Simulation summary

PbLa2S4 in I-42d
functional: derived from AMSET without the carriers' screening of phonons (r²SCAN's bands fitted to HSE06's, with spin-orbit coupling), and from the phonons' Boltzmann equation (r²SCAN)
maximum p-type thermoelectric figure of merit at 900 K (κL scaled from 300 K): 1.21